Compound	Symmetry	System	Functional	Surface energy [J/m²]
CeSb (cerium monoantimonide)	Fm-3m	(001) surface plane, thickness t = 12.5 Å	PBEsol+SOC	0.68